Computed values

| compound | space group | system | theory | remark | result |
|---|---|---|---|---|---|
| Chevrel-phase SrMo6Se8 | - | tungsten-for-molybdenum substitution (WMo), 1 in every 12 substituted | mBEEF | - | density of states N(E) averaged over approximately EF ± 0.4 eV 0.384 states/eV per atom |
| tetragonal Nb14 Sn1 Ta1 | No. 123 | - | HSEsol | - | density of states N(E) averaged over approximately EF ± 0.4 eV 0.901 states/eV per atom |
| MgPd2 | Pnma | - | TM | - | density of states N(E) averaged over approximately EF ± 0.4 eV 0.376 states/eV per atom |
| monoclinic Al6 Nb1 Ni3 Ta2 | No. 8 | neutral aluminum vacancy (VAl) (site 4 of 6), calculated in a cell of 36 atoms | LAK | - | density of states N(E) averaged over approximately EF ± 0.4 eV 0.618 states/eV per atom |
| tetragonal B2 Fe5 Si1 | No. 140 | carbon-for-boron substitution (CB), 1 in every 8 substituted | HSE | doubtful: the cell isn't fully relaxed | density of states N(E) averaged over approximately EF ± 0.4 eV 0.285 states/eV per atom; electron spin polarization in an energy window around EF -30.16 %; total spin magnetic moment of the cell 53.84 μ_B; largest atomic spin magnetic moment 2.983 μ_B |
| hexagonal As1 C1 Nb1 Ta1 | No. 187 | silicon-for-arsenic substitution (SiAs) (next to 6 Nb), 1 in every 8 substituted | OFR2 | - | density of states N(E) averaged over approximately EF ± 0.4 eV 0.327 states/eV per atom |
| tetragonal B2 Ta3 | No. 127 | - | HSE | - | density of states N(E) averaged over approximately EF ± 0.4 eV 0.218 states/eV per atom |
| trigonal S2 Se4 Ti1 Zr2 | No. 156 | - | rVV10 | doubtful: the average over energy may be far from the value at the Fermi level itself, and can even change the other way | density of states N(E) averaged over approximately EF ± 0.4 eV 0.275 states/eV per atom |
| trigonal Sb2 Zn1 Zr6 | No. 157 | neutral hydrogen interstitial (H_i), calculated in a cell of 27 atoms | r2SCAN+SOC | - | density of states N(E) averaged over approximately EF ± 0.4 eV 0.556 states/eV per atom |
| trigonal Ba3 Fe2 Nb1 O9 | No. 164 | cobalt-for-iron substitution (CoFe), 1 in every 4 substituted | HSE | - | density of states N(E) averaged over approximately EF ± 0.4 eV 0.079 states/eV per atom; electron spin polarization in an energy window around EF 99.48 %; total spin magnetic moment of the cell 17 μ_B; largest atomic spin magnetic moment 3.958 μ_B |
| tetragonal Pb5 S2 Se4 Sn3 Te2 | No. 139 | - | LDA | - | density of states N(E) averaged over approximately EF ± 0.4 eV 0.092 states/eV per atom |
| Ca2Rh4InGa3 | C222 | - | GGA-PBEsol | - | density of states N(E) averaged over approximately EF ± 0.4 eV 0.410 states/eV per atom |